DFT results

CsAgZrSe2S in P21/m; r2SCAN+rVV10 shifted to the HSE06 gap; calculated offset of the absorption onset above the band gap: 0.30 eV; photon energy at which the direct absorption coefficient reaches 10 μm⁻¹: 2.47 eV; α at 589 nm (direct transitions only): 3.5 per μm; η_max of an ideal 0.5 μm thick solar cell (direct transitions only): 20.2 %
Hg2PBrCl in C2/m; r2SCAN+rVV10 shifted to the HSE06 gap; calculated offset of the absorption onset above the band gap: 0.81 eV; photon energy at which the direct absorption coefficient reaches 10 μm⁻¹: 3.11 eV; α at 589 nm (direct transitions only): 0.00 per μm; η_max of an ideal 0.5 μm thick solar cell (direct transitions only): 3.7 %
SrAu2O2 in I41/amd; r2SCAN shifted to the HSE06 gap; calculated offset of the absorption onset above the band gap: 0.04 eV; photon energy at which the direct absorption coefficient reaches 10 μm⁻¹: 2.84 eV; α at 589 nm (direct transitions only): 0.00 per μm; η_max of an ideal 0.5 μm thick solar cell (direct transitions only): 16.7 %
La2CuCoO6 in P21/c; r2SCAN+U shifted to the HSE06 gap; calculated offset of the absorption onset above the band gap: 0.55 eV; photon energy at which the direct absorption coefficient reaches 10 μm⁻¹: 2.17 eV; α at 589 nm (direct transitions only): 0.69 per μm; η_max of an ideal 0.5 μm thick solar cell (direct transitions only): 14.1 %
Na2Cd2PoO6 in C2/m; r2SCAN shifted to the HSE06 gap; calculated offset of the absorption onset above the band gap: 0.73 eV; photon energy at which the direct absorption coefficient reaches 10 μm⁻¹: 3.62 eV; α at 589 nm (direct transitions only): 0.00 per μm; η_max of an ideal 0.5 μm thick solar cell (direct transitions only): 6.0 %
LuPSe4 in P-1; r2SCAN+rVV10 shifted to the HSE06 gap; calculated offset of the absorption onset above the band gap: 0.45 eV; photon energy at which the direct absorption coefficient reaches 10 μm⁻¹: 3.19 eV; α at 589 nm (direct transitions only): 0.64 per μm; η_max of an ideal 0.5 μm thick solar cell (direct transitions only): 15.0 %
SeF in P1; r2SCAN+rVV10 shifted to the HSE06 gap; calculated offset of the absorption onset above the band gap: 0.32 eV; photon energy at which the direct absorption coefficient reaches 10 μm⁻¹: 2.52 eV; α at 589 nm (direct transitions only): 0.00 per μm; η_max of an ideal 0.5 μm thick solar cell (direct transitions only): 14.3 %
CuCoCrO4 in P4122; r2SCAN+U shifted to the HSE06 gap; calculated offset of the absorption onset above the band gap: 0.06 eV; photon energy at which the direct absorption coefficient reaches 10 μm⁻¹: 2.33 eV; α at 589 nm (direct transitions only): 0.00 per μm; η_max of an ideal 0.5 μm thick solar cell (direct transitions only): 16.9 %
BaSrMnO4 in I4mm; r2SCAN+U shifted to the HSE06 gap; calculated offset of the absorption onset above the band gap: 0.16 eV; photon energy at which the direct absorption coefficient reaches 10 μm⁻¹: 2.88 eV; α at 589 nm (direct transitions only): 0.17 per μm; η_max of an ideal 0.5 μm thick solar cell (direct transitions only): 17.8 %
Li2CeS3 in C2/c; r2SCAN shifted to the HSE06 gap; calculated offset of the absorption onset above the band gap: 0.26 eV; photon energy at which the direct absorption coefficient reaches 10 μm⁻¹: 2.44 eV; α at 589 nm (direct transitions only): 0.00 per μm; η_max of an ideal 0.5 μm thick solar cell (direct transitions only): 14.3 %
manganese bismuth telluride in R-3m; r2SCAN+rVV10 shifted to the HSE06 gap; calculated offset of the absorption onset above the band gap: 0.23 eV; photon energy at which the direct absorption coefficient reaches 10 μm⁻¹: 1.51 eV; α at 589 nm (direct transitions only): 50 per μm; η_max of an ideal 0.5 μm thick solar cell (direct transitions only): 27.2 %
In4SnTe7 in Pmn21; r2SCAN+rVV10 shifted to the HSE06 gap; calculated offset of the absorption onset above the band gap: 0.24 eV; photon energy at which the direct absorption coefficient reaches 10 μm⁻¹: 2.12 eV; α at 589 nm (direct transitions only): 9.1 per μm; η_max of an ideal 0.5 μm thick solar cell (direct transitions only): 25.2 %
Na2NpVO6 in C2/m; r2SCAN shifted to the HSE06 gap; calculated offset of the absorption onset above the band gap: 0.10 eV; photon energy at which the direct absorption coefficient reaches 10 μm⁻¹: 2.88 eV; α at 589 nm (direct transitions only): 0.00 per μm; η_max of an ideal 0.5 μm thick solar cell (direct transitions only): 7.9 %
Ag3Bi3ZrS8 in R-3m; r2SCAN shifted to the HSE06 gap; calculated offset of the absorption onset above the band gap: 0.63 eV; photon energy at which the direct absorption coefficient reaches 10 μm⁻¹: 2.21 eV; α at 589 nm (direct transitions only): 3.6 per μm; η_max of an ideal 0.5 μm thick solar cell (direct transitions only): 14.0 %
SrIrIO6 in P312; r2SCAN shifted to the HSE06 gap+SOC; calculated offset of the absorption onset above the band gap: 0.17 eV; photon energy at which the direct absorption coefficient reaches 10 μm⁻¹: 2.29 eV; α at 589 nm (direct transitions only): 0.00 per μm; η_max of an ideal 0.5 μm thick solar cell (direct transitions only): 17.1 %
Ba3Hf2S7 in I4/mmm; r2SCAN+rVV10 shifted to the HSE06 gap; calculated offset of the absorption onset above the band gap: 0.37 eV; photon energy at which the direct absorption coefficient reaches 10 μm⁻¹: 2.73 eV; α at 589 nm (direct transitions only): 1.0 per μm; η_max of an ideal 0.5 μm thick solar cell (direct transitions only): 16.2 %
RbSbS2 in P-1; r2SCAN+rVV10 shifted to the HSE06 gap; calculated offset of the absorption onset above the band gap: 0.09 eV; photon energy at which the direct absorption coefficient reaches 10 μm⁻¹: 3.02 eV; α at 589 nm (direct transitions only): 0.00 per μm; η_max of an ideal 0.5 μm thick solar cell (direct transitions only): 7.4 %
Mn3FeNb8O24 in P2; r2SCAN+U shifted to the HSE06 gap; calculated offset of the absorption onset above the band gap: 0.13 eV; photon energy at which the direct absorption coefficient reaches 10 μm⁻¹: 3.36 eV; α at 589 nm (direct transitions only): 0.00 per μm; η_max of an ideal 0.5 μm thick solar cell (direct transitions only): 7.0 %
shandite-type Co3InSnS2; r2SCAN shifted to the HSE06 gap; calculated offset of the absorption onset above the band gap: 0.12 eV; photon energy at which the direct absorption coefficient reaches 10 μm⁻¹: 0.96 eV; α at 589 nm (direct transitions only): 48 per μm; η_max of an ideal 0.5 μm thick solar cell (direct transitions only): 21.2 %
FrHCl6 in C2/m; r2SCAN+rVV10 shifted to the HSE06 gap; calculated offset of the absorption onset above the band gap: 0.05 eV; photon energy at which the direct absorption coefficient reaches 10 μm⁻¹: 3.91 eV; α at 589 nm (direct transitions only): 0.00 per μm; η_max of an ideal 0.5 μm thick solar cell (direct transitions only): 0.2 %
Na2LaYTe4 in P2/m; r2SCAN+rVV10 shifted to the HSE06 gap; calculated offset of the absorption onset above the band gap: 0.79 eV; photon energy at which the direct absorption coefficient reaches 10 μm⁻¹: 2.85 eV; α at 589 nm (direct transitions only): 0.016 per μm; η_max of an ideal 0.5 μm thick solar cell (direct transitions only): 6.5 %
verbeekite (palladium diselenide); r2SCAN shifted to the HSE06 gap; calculated offset of the absorption onset above the band gap: 0.05 eV; photon energy at which the direct absorption coefficient reaches 10 μm⁻¹: 1.16 eV; α at 589 nm (direct transitions only): 54 per μm; η_max of an ideal 0.5 μm thick solar cell (direct transitions only): 22.2 %
ZrN2I4 in P-1; r2SCAN+rVV10 shifted to the HSE06 gap; calculated offset of the absorption onset above the band gap: 0.04 eV; photon energy at which the direct absorption coefficient reaches 10 μm⁻¹: 2.76 eV; α at 589 nm (direct transitions only): 1.2 per μm; η_max of an ideal 0.5 μm thick solar cell (direct transitions only): 24.5 %
RbMnAuS2 in Cmme; r2SCAN+rVV10 shifted to the HSE06 gap; calculated offset of the absorption onset above the band gap: 0.11 eV; photon energy at which the direct absorption coefficient reaches 10 μm⁻¹: 2.68 eV; α at 589 nm (direct transitions only): 0.00 per μm; η_max of an ideal 0.5 μm thick solar cell (direct transitions only): 12.1 %